First-principles data

According to LAK on r²SCAN geometries, an O atom (bonded to 2 In and 2 Ga; 2.63 Å from the defect) at an O vacancy with one H 2.1 Å away (charge -1; as H on metal; the missing O was bonded to 1 In and 2 Ga; the metals nearest to the vacant site are Ga at 1.6 Å, Ga at 1.6 Å, In at 2.3 Å, Ga at 3.5 Å and Ga at 3.8 Å) in In-Ga-Zn oxide (amorphous, 2:3:1 metal atomic ratio) (remark: such values missed their lab check; a learned potential made the glass; metals trap two of the electrons, and in HSE06 such forms are almost never as stable as charge +1; the sign means little, as η is near 1) has a quadrupole coupling C_Q of ¹⁷O of 2.04 MHz. At the CCSD(T)//ωB97X-D3(BJ) level, the exchange reaction Si(CH3)(OCH3)3(g) + Al(CH3)3(g) → Si(CH3)2(OCH3)2(g) + Al(CH3O)(CH3)2(g) (remark: not checked against measurements) shows a reaction enthalpy at 298 K of -29.5 kJ/mol. According to BEEF-vdW on rev-vdW-DF2 geometries, an ordered monolayer of the sulfonic acid C12H26O3S (R-SO3H → RSO3* + H*, R = dodecyl, H* on a surface anion) on bare tetragonal SrTiO3(001), SrO-ended (Γ = 2.2 molecules nm⁻², 2/cell) (remark: this kind of calculation missed its lab check; such changes were mostly too negative) has a change in work function on coating (the step in the vacuum level, with no band bending) of 0.96 eV. At the optB88-vdW//rev-vdW-DF2 level, the reaction Sc(Me-amd)2* → Sc(Me-amd)* + Me-amd* on Sc/Si-terminated ScSi(010) (axes c < a < b) (Me-amd: N,N'-dimethylacetamidinate) (remark: the same calculation in rev-vdW-DF2 missed its lab check; the saddle has no imaginary mode on a rigid slab; the barrier may be too low, as DFT didn't follow the whole path; the saddle is mainly another motion than the bond's breaking) shows an activation barrier from the adsorbed reactant of 2.53 eV.